DFT results

With r2SCAN meta-GGA, we obtain for a Ga atom (bonded to 4 O; 3.77 Å from the defect) at an O vacancy holding one H (charge -1; as H on metal; the missing O was bonded to 1 In, 1 Ga and 2 Zn; nearest metals Zn at 1.9 Å, Zn at 2.1 Å, In at 2.7 Å, Ga at 2.7 Å and Zn at 3.1 Å) in amorphous InGaZnO4 (remark: such values missed their lab check; a learned potential made the glass; metals trap two of the electrons, and in HSE06 such forms are almost never as stable as charge +1) a quadrupole coupling C_Q of ⁷¹Ga of 27.4 MHz and a field-gradient asymmetry η of 0.21.